According to r2SCAN+rVV10, Ca4NAsTe (Cmcm) has a formation energy of -1.49 eV per atom.
At the optB88-vdW level, BaO₆S₂ (R3) (on the lattice of CaS2O6) shows a lowest optical phonon at the zone centre (negative if imaginary) of -28.33 cm⁻¹.